Computed values

Compound	Space group	Method	Remark	Result
orthorhombic MnTiO4	Cmmm, No. 65	MACE-MPA-0 (machine-learned potential)	not the ground state	volume 10.2 Å3/atom
trigonal Zr2N2S	P-3m1, No. 164	PBE	-	hole effective mass mh* harmonically averaged over directions 0.436 m₀